Cu₂CdGeSe₄(001) covered by ZnAl₂Se₄(001); r2SCAN+rVV10 with HSE06 band edges; valence-band offset (ZnAl₂Se₄ minus Cu₂CdGeSe₄) -0.78 eV; conduction-band offset (ZnAl₂Se₄ minus Cu₂CdGeSe₄) 1.63 eV
YZn(100) deposited on Pd₃P₂S₈(0001); r2SCAN+rVV10 with HSE06 band edges (remark: this method failed a lab check: a barrier's change between two metals on one substrate); n-type SBH 0.89 eV; p-type SBH 1.64 eV
AgZn on Ga2AsSb(110); r2SCAN with HSE06 band edges (remark: this method failed its lab check); n-type SBH 0.25 eV; p-type SBH 0.16 eV
SnO₂(101) covered by Nb₂O₅(100); r2SCAN+rVV10 with HSE06 band edges; valence-band offset (Nb₂O₅ minus SnO₂) 0.00 eV; conduction-band offset (Nb₂O₅ minus SnO₂) 1.25 eV
a-Lu₀.₈B₀.₂O₁.₅–GaN interface; r2SCAN with hybrid band edges (remark: a learned potential made the glass); valence band offset (barrier for holes from GaN into Lu₀.₈B₀.₂O₁.₅) 1.011 eV
P63mc AlN(10-10) on Pmn21 Cu2CdSiS4(110); r2SCAN+rVV10; work of separation W_sep 0.91 J m⁻²; d_min (film–substrate) 1.97 Å; interface dipole barrier -0.69 eV
trigonal La₂O₃(0001) with a cubic LaAlO₃(110) overlayer; r2SCAN+rVV10; work of separation W_sep 1.58 J m⁻²; d_min (film–substrate) 1.84 Å; interface dipole barrier 1.11 eV
LaGa₂ contact to 6H-SiC(0001); r2SCAN with HSE06 band edges (remark: this method failed its lab check); n-type SBH 1.14 eV; p-type SBH 1.77 eV
ZrNi₃(101̄1) deposited on BAs(110); r2SCAN+rVV10 with HSE06 band edges (remark: this method failed a lab check: a barrier's change between two metals on one substrate); n-type SBH 1.28 eV; p-type SBH 0.47 eV
TiAlN₂(110) [rock salt (100)] with a NiAl(110) overlayer; r2SCAN+rVV10; work of separation W_sep 1.73 J m⁻²; d_min (film–substrate) 2.03 Å; work function of NiAl minus that of TiAlN₂ 2.43 eV
Ti₂AlN contact to GaN(0001̄); DFT (r2SCAN); interfacial energy γ -1.56 J m⁻²
LaCuOSe(101) with an YCu₅(101̄0) overlayer; r2SCAN+rVV10 (remark: this method failed a lab check: work of separation); work of separation W_sep 1.79 J m⁻²
Ni₄B₃ contact to H-terminated diamond(100); r2SCAN with HSE06 band edges (remark: this method failed its lab check); n-type SBH 4.94 eV; p-type SBH 0.36 eV
ZrSeS/Mo₀.₇₅W₀.₂₅S₂ bilayer; r2SCAN+rVV10 with HSE06 band edges (remark: this method failed a lab check: barrier for holes); valence-band offset (Mo₀.₇₅W₀.₂₅S₂ minus ZrSeS) 0.061 eV
MnAs(101̄0) with a Co₂Si(101) overlayer; r2SCAN+rVV10; d_min (film–substrate) 2.31 Å; work function of Co₂Si minus that of MnAs 0.06 eV
Zn(0001) on Sc2Si2O7(110) (thortveitite structure); r2SCAN+rVV10; interfacial distance 2.43 Å
FeF₂(101) with a CuAl₂(110) overlayer; r2SCAN+rVV10 (remark: this method failed a lab check: work of separation); work of separation W_sep 0.88 J m⁻²
crystalline Ru₃Re/a-HfO₂ interface, with 7 interfacial O atoms per nm²; r2SCAN with HSE06 band edges (remark: a learned potential made the glass; doubtful); p-type SBH 2.534 eV
ScAlCO(011̄2) with a Bi(011̄2) overlayer; r2SCAN+rVV10; d_min (film–substrate) 2.36 Å; interface dipole barrier 1.04 eV
TaON(111̄) with a Nb(100) overlayer; r2SCAN+rVV10 (remark: this method failed a lab check: work of separation); work of separation W_sep 3.21 J m⁻²
Ag₂SiS₃(101̄) with a ZrS₂(0001) overlayer; r2SCAN+rVV10; work of separation W_sep 0.22 J m⁻²; d_min (film–substrate) 2.58 Å; interface dipole barrier -0.28 eV
CuPN₂(110) with a NbSb₂(101̄) overlayer; r2SCAN+rVV10; d_min (film–substrate) 2.12 Å; interface dipole barrier -0.43 eV
largely disordered AuTl/a-ZrO₂ interface, with 4.5 interfacial O atoms per nm²; DFT (r2SCAN) (remark: a learned potential made the glass; this method failed its lab check); effective work function (EWF) 5.145 eV
HfSi2 on Si(001), with segregated Y; DFT (r2SCAN); interfacial energy γ 0.51 J m⁻²
WN(101̄0) with a SrTiO₃(100) overlayer; r2SCAN+rVV10 (remark: carriers leaked into the film; it rests on a soft mode; an idealized interface; this method failed its lab check); inverse interface capacitance 1/Ci (ions relaxed) 1.1 m²/F; interface contribution to EOT (relaxed ions) 0.4 Å
Fm-3m Cu(111) on P63/mmc Cr2AlC(0001); r2SCAN+rVV10; work of separation W_sep 4.19 J m⁻²; d_min (film–substrate) 2.36 Å; work function of Cu minus that of Cr₂AlC 0.26 eV
YPt₃(110) deposited on AlGaAs₂(100) [zincblende (110)]; r2SCAN+rVV10 with HSE06 band edges (remark: this method failed a lab check: a barrier's change between two metals on one substrate); n-type SBH 0.94 eV; p-type SBH 0.81 eV
cubic CdSe(110) covered by AgInSe₂(110); r2SCAN+rVV10 (remark: not checked against measurements); valence-band offset (AgInSe₂ minus CdSe) 0.44 eV; conduction-band offset (AgInSe₂ minus CdSe) -0.13 eV
a-Si₀.₈Ga₀.₂O₁.₉–ML WS₂ interface; dielectric-dependent PBE0 (remark: a learned potential made the glass; this method failed its lab check); calculated Eg (insulator) 8.219 eV
NiSi(100)/Si(111) contact with Ga dopant atoms on interfacial Si sites, 1.3×10¹⁴/cm²; DFT (r2SCAN) (remark: an idealized interface; this method failed its lab check); electron SBH 0.36 eV; hole barrier height 0.41 eV
W₂B contact to Si(111); DFT (r2SCAN); interfacial energy γ 1.64 J m⁻²
In₄Sn₃O₁₂(001) with an Al(111) overlayer; r2SCAN+rVV10; d_min (film–substrate) 1.78 Å; interface dipole barrier -0.68 eV